Sc2In2N (R-3m), (10-14) surface; r2SCAN; surface energy: 0.9 J/m²
tetragonal Co4 Fe3 Si1(100) (I4/mmm); r2SCAN; surface energy: 2.5 J/m²